{"compound": "Ca5 Mg1 S6", "space_group": "C2/m, monoclinic", "system": "(010) surface, 17.7 Å film", "method": "HSE", "calculated bandgap [eV]": 3.36}
{"compound": "Be1 Cr1 Ru2", "space_group": "Fm3̄m, cubic", "method": "GGA-PBEsol", "density of states N(E) averaged over approximately EF ± 0.4 eV [states/eV per atom]": 0.713}
{"compound": "Pt2PdCu3", "space_group": "P4/mmm", "system": "(110) surface, 7.7 Å film", "method": "GGA-PBEsol", "calculated bandgap [eV]": 0.00}
{"compound": "C6 Mn23", "space_group": "Fm3̄m, cubic", "system": "Si_C center, 1 in 6", "method": "r²SCAN", "density of states N(E) averaged over approximately EF ± 0.4 eV [states/eV per atom]": 0.735, "spin polarisation near the Fermi level [%]": 3.51, "net spin magnetic moment per cell [Bohr magnetons]": 58.91, "largest atomic spin magnetic moment [Bohr magnetons]": 3.740}
{"compound": "Al2 Cu1 Ni1 Ru1", "space_group": "I4mm, tetragonal", "system": "(110) surface, 4.2 Å film", "method": "PET-OMat-S (machine-learned potential)", "surface energy γ [J/m2]": 1.81}
{"compound": "Ga5 Mo1 Sc2", "space_group": "I4mm, tetragonal", "method": "GGA-PBEsol", "remark": "without LO-TO splitting", "highest optical phonon frequency at Γ [cm^-1]": 302}
{"compound": "Ag1 Al1 Sr2", "space_group": "P2₁/m, monoclinic", "method": "r²SCAN+SOC", "density of states N(E) averaged over approximately EF ± 0.2 eV [states/eV per atom]": 0.611}
{"compound": "I1 K1 O3", "space_group": "P2₁/m, monoclinic", "system": "(010) surface, 12.7 Å film", "method": "vdW-DF2", "CBM depth below vacuum [eV]": 2.94}
{"compound": "PdCu8", "system": "(100) film, about 12 Å thick ({110} on the underlying cubic axes)", "method": "GGA-PBEsol", "remark": "doubtful", "density of states N(E) averaged over approximately EF ± 0.2 eV [states/eV per atom]": 0.341}
{"compound": "N2 Ta1 Y1", "space_group": "R3̄m, rhombohedral", "method": "r²SCAN+SOC", "density of states N(E) averaged over approximately EF ± 0.2 eV [states/eV per atom]": 0.320, "average Fermi velocity [10⁵ m/s]": 6.192}
{"compound": "Hf5Ti2C7", "space_group": "C2/m", "system": "neutral Hf vacancy (site 1 of 3), 42-atom cell", "method": "GGA-PBEsol", "density of states N(E) averaged over approximately EF ± 0.4 eV [states/eV per atom]": 0.266}
{"compound": "Hf5Ta2C7", "space_group": "P-1", "method": "r²SCAN", "cell parameter a [angstrom]": 3.236, "length of lattice vector b [angstrom]": 5.618, "c lattice constant [angstrom]": 9.724}
{"compound": "Al3 Pt2", "space_group": "P3̄m1, trigonal", "system": "Ga_Al center (6-fold site), 1 in 27", "method": "BLYP", "remark": "doubtful: it includes the strain energy of another functional's geometry", "substitution energy E_sub [eV]": 1.07}
{"compound": "SrAuAs", "space_group": "P-6m2", "system": "(11-20) surface, 11.0 Å film", "method": "MACE-MPA-0 (machine-learned potential)", "surface energy γ [J/m2]": 0.72}
{"compound": "Ag1 As2 K2 Li1 Rb2", "space_group": "P1̄, triclinic", "method": "MACE-MPA-0 (machine-learned potential)", "E_form [eV atom⁻¹]": -0.42}
{"compound": "Mo3 Ta4 W4", "space_group": "C2/m, monoclinic", "method": "r²SCAN", "E_form [eV atom⁻¹]": -0.09}
{"compound": "SrCuCrAs2", "space_group": "I-4m2", "method": "r²SCAN", "cell parameter a [angstrom]": 4.060, "c lattice constant [angstrom]": 12.45}
{"compound": "As4 Cd1 In4 Se1", "space_group": "R3m, rhombohedral", "system": "(112̄0) surface, 6.5 Å film", "method": "SOGGA", "surface energy γ [J/m2]": 0.55}
{"compound": "Ni2 Pd1", "space_group": "P3̄m1, trigonal", "system": "(101̄0) surface, 9.0 Å film", "method": "r²SCAN+rVV10", "remark": "doubtful: it includes the strain energy of another functional's geometry", "surface energy γ [J/m2]": 2.13}
{"compound": "manganous oxide", "space_group": "R3̄m, rhombohedral", "system": "under -3.6% of biaxial strain in the (0001) plane", "method": "LDA", "largest atomic spin magnetic moment [Bohr magnetons]": 4.531, "experimental value": "unstrained MnO (NaCl type, rhombohedrally distorted, R-3m): ordered moment 4.7 μB (for Mn)"}
{"compound": "B2 In1 Nb4 P1", "space_group": "P6̄m2, hexagonal", "system": "(112̄0) surface, 6.5 Å film", "method": "r²SCAN", "calculated bandgap [eV]": 0.00}
{"compound": "C2 S3 Se1 Y8", "space_group": "C2/m, monoclinic", "method": "r²SCAN", "average distance d_avg from S to the 6 nearest atoms [angstrom]": 2.725, "average distance d_avg from Se to the 6 nearest atoms [angstrom]": 2.790}
{"compound": "Cd3 Pb1 S1 Se3", "space_group": "Pmm2, orthorhombic", "system": "neutral Pb_S center, 32-atom cell, from the pure elements", "method": "GGA-PBEsol", "energy of formation [eV]": 2.42}
{"compound": "Ru1 Si1 Y1", "space_group": "P4/nmm, tetragonal", "system": "Ti_Ru center, 1 in 8", "method": "r²SCAN", "density of states N(E) averaged over approximately EF ± 0.4 eV [states/eV per atom]": 0.663}